| Formula | System | Method | Remark | Log10 of the prefactor of the reaction from the adsorbed state in s⁻¹ (250 °C) | Log10 of the rate constant of the reaction from the adsorbed state in s⁻¹ (250 °C) |
|---|---|---|---|---|---|
| amorphous SiO2 with 4.1 OH per nm² | reaction [C2H2N3]* + HfCp(NMe2)3 → NMe2* + [C2H2N3]Hf(C5H5)(NMe2)2 (HfCp(NMe2)3 = (cyclopentadienyl)tris(dimethylamido)hafnium) at a full inhibitor layer of 1,2,4-triazole (bound by triazole + OH* → C2H2N3* + H2O; 3.4 per nm²), less one molecule per cell,, 1.45 nm² cell, gas at 10 Pa | transition-state theory on r2SCAN+rVV10 | not checked against measurements; a higher saddle may lie on the way; an unconfirmed saddle; one patch of a glass that a learned potential made; the slab has a lower form; with estimated vibrations | 11.3 | 5.1 |